Simulation summary

When LuRu$_{3}$B (space group Pm$\bar{3}$m) is calculated with GGA-PBEsol, the D(E) averaged from about 0.2 eV below to about 0.2 eV above E$_{F}$ is 1.407 states/eV per atom, the G$_{VRH}$ is 101.7 GPa, the VRH-averaged elastic modulus E is 264.3 GPa, the single-crystal elastic constant C11 is 413.8 GPa, the single-crystal elastic constant C12 is 123.3 GPa and the single-crystal elastic constant C44 is 79.80 GPa. When Nb$_{6}$Cr (space group C2/m) is calculated with vdW-DF-cx, the D(E) averaged from about 0.2 eV below to about 0.2 eV above E$_{F}$ is 1.278 states/eV per atom. When Ni$_{5}$Al (space group Cmmm) (uniaxial [001] strain of -4.5%, laterally clamped) is calculated with LDA, the D(E) averaged from about 0.2 eV below to about 0.2 eV above E$_{F}$ is 1.169 states/eV per atom, the spin polarization near the Fermi level is -35.60 % and the maximum atom-resolved spin moment is 0.230 μB. We ran LDA on Sc4AgAl3 (space group Pmmm) and found that its D(E) averaged from about 0.2 eV below to about 0.2 eV above E$_{F}$ is 0.688 states/eV per atom. When CrFe$_{2}$Pd$_{2}$ (space group I4/mmm) (under 1.5 GPa) is calculated with GGA-PBEsol (remark: doubtful), the D(E) averaged from about 0.2 eV below to about 0.2 eV above E$_{F}$ is 1.131 states/eV per atom, the spin polarization near the Fermi level is -11.29 % and the maximum atom-resolved spin moment is 2.124 μB. We ran N12 on YCu$_{2}$Ga$_{2}$ (space group I4/mmm) (fixed YZn$_{2}$Ga$_{2}$ cell) and found that its D(E) averaged from about 0.2 eV below to about 0.2 eV above E$_{F}$ is 0.474 states/eV per atom. We ran AM05 on PdNi$_{2}$AgIn$_{2}$ (space group Cmmm) and found that its D(E) averaged from about 0.2 eV below to about 0.2 eV above E$_{F}$ is 0.607 states/eV per atom. We ran HSE06 on LaCuIrP$_{2}$ (space group I$\bar{4}$m2) and found that its D(E) averaged from about 0.2 eV below to about 0.2 eV above E$_{F}$ is 0.267 states/eV per atom, its G$_{VRH}$ is 72.92 GPa, its VRH-averaged elastic modulus E is 185.6 GPa, its single-crystal elastic constant C11 is 231.6 GPa, its single-crystal elastic constant C12 is 81.33 GPa and its single-crystal elastic constant C13 is 99.50 GPa. We ran AM05 on RbTaF$_{3}$ (space group Pm$\bar{3}$m) (-2.25% biaxial strain in (001), no Poisson relaxation) and found that its D(E) averaged from about 0.2 eV below to about 0.2 eV above E$_{F}$ is 1.020 states/eV per atom. When LaCuAs (space group P6$_{3}$/mmc) (fixed LaAgAs cell) is calculated with HISS, the D(E) averaged from about 0.2 eV below to about 0.2 eV above E$_{F}$ is 0.758 states/eV per atom. We ran WC on RbSrMg$_{4}$ (space group F$\bar{4}$3m) (remark: doubtful) and found that its D(E) averaged from about 0.2 eV below to about 0.2 eV above E$_{F}$ is 0.809 states/eV per atom. When Sc$_{3}$PdGa$_{2}$ (space group P4/mmm) is calculated with HSE06, the D(E) averaged from about 0.2 eV below to about 0.2 eV above E$_{F}$ is 0.281 states/eV per atom. We ran r²SCAN on Cr$_{3}$Ge (space group Pm$\bar{3}$n) (-1.5% (111) biaxial strain) and found that its D(E) averaged from about 0.2 eV below to about 0.2 eV above E$_{F}$ is 0.720 states/eV per atom, its energy difference ΔE with respect to the unstrained lattice is 8.049 meV/atom and its average in-plane stress (σ$_{xx}$ + σ$_{yy}$)/2 (tensile > 0) is -7.518 GPa. When TiSi (space group Cmcm) is calculated with rMS-RPBEl, the D(E) averaged from about 0.2 eV below to about 0.2 eV above E$_{F}$ is 0.360 states/eV per atom and the average Fermi velocity is 3.360 10⁵ m/s. When Hg2Al (space group P21/m) is calculated with N12, the D(E) averaged from about 0.2 eV below to about 0.2 eV above E$_{F}$ is 0.361 states/eV per atom. When laitakarite (Bi$_{4}$Se$_{2}$S) (under 4.5 GPa) is calculated with optB86b-vdW, the D(E) averaged from about 0.2 eV below to about 0.2 eV above E$_{F}$ is 0.107 states/eV per atom.